First-principles data

PET-OMat-S (machine-learned potential) run on Mg14CuAl (P-6m2, No. 187), neutral magnesium vacancy (next to 2 Cu and 10 Mg), 48-atom supercell, elemental reference states finished: E_form = 0.69 eV
HSE06 hybrid DFT run on Ir2NiGe4, (001) film, about 11 Å thick (on the ordered crystal's own axes), with Ru for the outermost Ir finished: work function φ = 4.30 eV